Computed values

- 4H-Ag (P63/mmc), (0001) surface, 7.1 Å film: PW91 (remark: doubtful: it includes the strain energy of another functional's geometry) surface formation energy 0.7 J/m^2 [experiment: Ag (Fm-3m): mean surface energy 1.14 J/m²]
- Cu$_5$Zn$_2$ (No. 166), Mn replacing Zn, 25% Mn-doped: DFT (PBE) average DOS within approximately ±0.4 eV of the Fermi level 0.384 states/eV per atom, spin polarization around the Fermi energy -8.46 %, total spin magnetic moment of the cell 2.992 Bohr magnetons, maximum local spin moment 2.785 Bohr magnetons
- TiMoN2 (P-3m1), (10-10) surface, 9.8 Å film: DFT (PBEsol) E$_{vac}$ − E$_F$ 4.3 eV
- Lu$_2$SO$_2$ (No. 46): DFT (PBEsol) static ε$_r$ 16